First-principles data

HSE run on Gd3GaO6 (#36) finished: calculated electronic band gap = 5.31 eV
r²SCAN+rVV10 run on InSe (P-3m1), (0001) surface finished: VBM depth below vacuum = 5.85 eV
the study of doping limits (r²SCAN, against HSE06's band edges) run on K2SnTe3 (#64) finished: E_C − E_F at the n-type doping limit = 0.36 eV, p-type doping limit above the VBM = 0.02 eV
r²SCAN+rVV10 run on Nd3Au3Sb4 (I-43d), (310) surface (remark: may be polar) finished: surface energy = 1.21 J/m2
r²SCAN run on (100) LiRh2As surface (#225) finished: surface energy = 1.24 J/m2
r²SCAN run on (001) ordered CdSnAs1.5P0.5 surface (#5) finished: VBM depth below vacuum = 4.83 eV
HSE run on Sr2AgScO4 (#14) finished: calculated electronic band gap = 3.12 eV
r²SCAN run on (110) InIrO4 surface (#13) finished: vacuum work function = 6.57 eV